Compound & Symmetry & System & Functional & Remark & Result \\
\hline
trigonal MoNbS2Se2 & P3m1 & - & GFN1-xTB (tight binding) & - & DOS within ~0.4 eV of EF 0.505 states/eV per atom \\
hexagonal Bi3GaSc2 & P-6m2 & neutral vacancy on the bismuth sublattice (6-fold site), periodic cell with 24 atoms & DFT (PBE) & - & DOS within ~0.4 eV of EF 0.638 states/eV per atom \\
Hf2CN & R-3m & under -0.5% of biaxial strain in the (0001) plane ({111} on the underlying cubic axes) & DFT (PBEsol) & - & DOS within ~0.4 eV of EF 0.230 states/eV per atom \\
monoclinic GeHfSi3TiZr2 & Pm & - & DFT (r2SCAN) & - & DOS within ~0.4 eV of EF 0.314 states/eV per atom; ΔH_mix relative to HfTi3Si3Ge (Pm) and HfZr3Si3Ge (Pm) 18.48 meV/atom \\
Cu6SnGe & Pmm2 & - & rSCAN & - & DOS within ~0.4 eV of EF 0.252 states/eV per atom \\
A15 AuNb3 & - & - & rev-vdW-DF2 & - & DOS within ~0.4 eV of EF 1.175 states/eV per atom \\
tetragonal CuO2Sn & P4mm & indium substituting for copper, 1 out of 8 & DFT (r2SCAN) & - & DOS within ~0.4 eV of EF 0.230 states/eV per atom \\
orthorhombic osmium diboride & - & neutral vacancy on the boron sublattice, periodic cell with 24 atoms & LAK & - & DOS within ~0.4 eV of EF 0.169 states/eV per atom \\
tetragonal AgNi & P4/mmm & - & rSCAN & doubtful & DOS within ~0.4 eV of EF 0.956 states/eV per atom; spin polarization P close to the Fermi level -54.83 % \\
WMoAl10 & P312 & Sn substituting for Al (site 3 of 5), 1 in 30 & DFT (PBE) & - & DOS within ~0.4 eV of EF 0.197 states/eV per atom \\
orthorhombic C3Si3SnTa & Pmm2 & - & DFT (PBE) & - & DOS within ~0.4 eV of EF 0.335 states/eV per atom \\
monoclinic NbPSe & C2/m & - & DFT (r2SCAN) & doubtful: the average over energy may be far from the value at the Fermi level itself, and can even change the other way & DOS within ~0.4 eV of EF 0.441 states/eV per atom \\
hexagonal Hf5Si3 & P63/mcm & neutral hydrogen interstitial defect, periodic cell with 32 atoms & PW91 & - & DOS within ~0.4 eV of EF 0.523 states/eV per atom \\
trigonal MoTe8Ti2W & P3m1 & chlorine substituting for tellurium (site 1 of 8), 1 out of 24 & DFT (LDA) & - & DOS within ~0.4 eV of EF 0.436 states/eV per atom \\
tetragonal CaPd2Si2 & I4/mmm & - & SCAN & - & DOS within ~0.4 eV of EF 0.483 states/eV per atom \\
hexagonal ordered Hf0.5Ti0.5B2 & P6/mmm & - & DFT (LDA) & - & DOS within ~0.4 eV of EF 0.130 states/eV per atom \\
YHfZr2 & Pmm2 & - & PW91 & - & DOS within ~0.4 eV of EF 1.097 states/eV per atom \\
orthorhombic NbO4Ru & Cmmm & neutral vacancy on the ruthenium sublattice, periodic cell with 24 atoms & DFT (r2SCAN) & - & DOS within ~0.4 eV of EF 0.555 states/eV per atom \\
TiNi3As4 & P-3m1 & Hf substituting for Ti, 1 in 4 & DFT (PBE) & - & DOS within ~0.4 eV of EF 0.502 states/eV per atom \\
trigonal MoNbSe3Te & P3m1 & sulfur substituting for selenium (site 1 of 3), 1 out of 12 & r²SCAN+D3(BJ) & doubtful: the cells may differ in a second way, such as a distortion that only some of them made, so their differences needn't come from the stated change & DOS within ~0.4 eV of EF 0.405 states/eV per atom \\
hexagonal MoNbS4 & P-6m2 & tantalum substituting for niobium, 1 out of 4 & DFT (LDA) & - & DOS within ~0.4 eV of EF 0.353 states/eV per atom \\
Nb2AlC MAX phase & P63/mmc & B substituting for C, 12.5% B & DFT (PBE) & - & DOS within ~0.4 eV of EF 0.370 states/eV per atom \\
Zr3Mn2Ga6 & Pmmn & Ge substituting for Ga (9-fold site), 8.33% Ge & DFT (PBEsol) & - & DOS within ~0.4 eV of EF 0.510 states/eV per atom; spin polarization P close to the Fermi level 5.30 %; net μ_spin per cell 6.986 μ_B; largest single-site spin moment (m_max) 2.021 μ_B \\
cubic AgLi2Sn & F-43m & neutral vacancy on the lithium sublattice (next to 4 Ag and 4 Li), periodic cell with 32 atoms & revPBE & - & DOS within ~0.4 eV of EF 0.301 states/eV per atom \\
Si4C3Ge & Amm2 & neutral Ge vacancy, 32-atom cell & DFT (PBE) & - & DOS within ~0.4 eV of EF 0.110 states/eV per atom \\
tetragonal Al3Ru2 & I4/mmm & cadmium substituting for aluminum (next to 9 Al and 5 Ru), 1 out of 27 & DFT (PBE) & - & DOS within ~0.4 eV of EF 0.353 states/eV per atom \\
tetragonal Ge3Mo5 & I4/mcm & - & DFT (PBE) & - & DOS within ~0.4 eV of EF 0.684 states/eV per atom \\
trigonal As2BiGa2In & P3m1 & tellurium substituting for bismuth, 1 out of 4 & DFT (PBEsol) & - & DOS within ~0.4 eV of EF 0.186 states/eV per atom \\
tetragonal ClFeO3Sr2 & P4/nmm & nitrogen substituting for oxygen (next to 2 Fe), with 16.7% nitrogen & SCAN & - & DOS within ~0.4 eV of EF 0.111 states/eV per atom; spin polarization P close to the Fermi level 10.15 %; net μ_spin per cell 8.973 μ_B; largest single-site spin moment (m_max) 3.953 μ_B \\
hexagonal molybdenum mononitride & P63/mmc & - & WC & - & DOS within ~0.4 eV of EF 0.410 states/eV per atom \\
trigonal C3Hf2Ti & P-3m1 & neutral nitrogen interstitial defect, periodic cell with 24 atoms & WC & - & DOS within ~0.4 eV of EF 0.210 states/eV per atom \\
tetragonal IrPt4 & I4/m & gallium substituting for platinum, with 25% gallium & rev-vdW-DF2 & - & DOS within ~0.4 eV of EF 0.966 states/eV per atom \\